Computed values

According to RPA on RPBE's orbitals, for r2SCAN's lowest face, HfNi₂ in I4/mmm, #139 has a surface energy in the random phase approximation of 1.94 J/m2. At the HSE06 hybrid DFT level, BaCuS₃ in P2₁/c, #14 shows a computed min. direct gap of 1.50 eV and a computed band gap with SOC of 1.50 eV. According to r2SCAN+rVV10, SiAs4Te8 in F-43m has a minimum site-exchange energy of two unlike atoms of 0.66 eV. According to r2SCAN meta-GGA, KO₁₂Sb₃Zn₄ in R3, #146 has a hydrogenic donor binding energy of 52.2 meV, a donor Bohr radius of 14.3 angstrom and a total (electronic + ionic) dielectric constant ε0 for screening of a point charge of 9.7. According to OFR2, RuTi₂V₂ in I4/mmm, #139 has a formation enthalpy of -0.3 eV per atom. At the r2SCAN meta-GGA level, Al₄Cu₈In₄STe₁₅ in P1, #1 shows a bulk modulus B0 of 53 GPa. According to r2SCAN+U with 0 eV on Cr, a CrFe₃O₈Zn₂(011̄2) slab in R3̄m, #166 (on: cation, u: Cr 0) has a CO adsorption energy (ΔE_ads) at a cationic metal or metalloid center of -0.68 eV, a H₂O adsorption energy (ΔE_ads) at a cationic metal or metalloid center of -1.33 eV and a cation-site adsorption energy of CO relative to that of H₂O of 0.65 eV. At the optB86b-vdW level, Na₂PtSe₂ in Cmc2₁, #36 shows a formation enthalpy of -0.8 eV per atom. According to HSE06 (on a learned potential's structures, which DFT didn't relax again where its forces were small, with any size correction from that potential's own relaxations, and in HSE06's lattice), 3R-cuprous ferrite has a Cu vacancy migration barrier along the lowest-energy path (HSE06) of 0.87 eV. According to r2SCAN meta-GGA, the (100) surface of rock-salt ZrN in Fm-3m (remark: on (100), O next to Zr, H to N and Zr) has a dissociation barrier of adsorbed H₂O (r2SCAN) of 0.21 eV and a r2SCAN transition-state energy for H₂O dissociation of -0.446 eV. At the r2SCAN meta-GGA level, a Ga₃IrTi₂(101̄3) slab in P6₃/mmc, #194 shows a surface energy γ of 1.8 J/m2. At the r2SCAN meta-GGA level, Al₉BaFe₂ in P6/mmm, #191 shows a mean atomic volume of 18 Å^3/atom. According to HSE06 hybrid DFT, sodium magnesium fluoride in Pnma, #62 has a computed Eg of 9.5 eV. According to r2SCAN+rVV10, ZrTi2Ge in P42/n has a volumetric mass density of 5.87 g/cm³, an energy relative to competing phases of 121 meV/atom, an E_coh of 5.49 eV per atom and an electronic density of states at the Fermi level N(EF) of 0.57 per eV per atom. According to HSE06 hybrid DFT, BiSnTe₃ in P3̄1m, #162 has a computed Eg of 0.5 eV. According to r2SCAN meta-GGA, Ga₄Nb₂Y in I4/mmm, #139 has a modulus of rigidity (G) of 75 GPa and a modulus of elasticity of 187 GPa. At the r2SCAN+rVV10 level, a BaO₄Sn₃(101̄0) slab in P6̄2c, #190 shows an electron affinity (semilocal DFT) of 2.78 eV and an ionization potential (semilocal DFT) of 4.88 eV. At the r2SCAN meta-GGA level, a Ta₄V₉(112̄3) slab in R3̄m, #166 shows a vacuum work function of 3.9 eV. According to r2SCAN meta-GGA, GaAlN2 in P3m1 has a minimum site-exchange energy of two unlike atoms of -0.06 eV. According to HSE06 hybrid DFT, O₅Pb₃Ti in P2₁, #4 has a computed min. direct gap of 3.82 eV, a volumetric mass density of 7.33 g/cm³ and an energy relative to competing phases of 19 meV/atom. At the r2SCAN meta-GGA level, Ti6HgTl in Pm-3 shows a formation enthalpy of -0.1 eV per atom. At the r2SCAN+rVV10 level, half-Heusler LiMgP in F4̄3m, #216 shows a mean atomic volume of 18 Å^3/atom. At the r2SCAN meta-GGA level, a C interstitial defect in OZn₂Zr₃ in P4₁32, #213 shows a C-induced change in net cell magnetic moment (one atom added) of -0.98 μ_B. At the r2SCAN meta-GGA level, LiMg2Ag2 in I4/mmm shows a computed Eg of 0.0 eV. According to r2SCAN+rVV10, TiTaOs2 in Fm-3m has a mean atomic volume of 15 Å^3/atom. At the DD-r2SCANH with spin-orbit coupling level, AcSe₃Si in P2₁/c, #14 shows a computed Eg of 3.6 eV. At the r2SCAN meta-GGA level, ScCu2 in I4/mmm shows a net magnetic moment μ of 0.0 μB per atom. According to r2SCAN+rVV10, As₄SnSr₄ in P4̄3n, #218 has a volumetric mass density of 4.64 g/cm³, an energy relative to competing phases of 13 meV/atom and an E_coh of 3.79 eV per atom. At the r2SCAN meta-GGA level, Ta2VO6 in P42/mnm shows a computed Eg of 0.5 eV. At the r2SCAN meta-GGA level, CdHg₂Te₃ in Cc, #9 shows a bulk modulus B0 of 40 GPa. At the HSE06+D3 level, As₄CdGeIn₂ in I4̄2m, #121 shows a computed Eg of 0.7 eV. According to r2SCAN meta-GGA, CoLu₁₂O₂₈Ta₃ in P1, #1 (remark: the magnetic order is undecided) has a net magnetic moment μ of 0.0 μB per atom.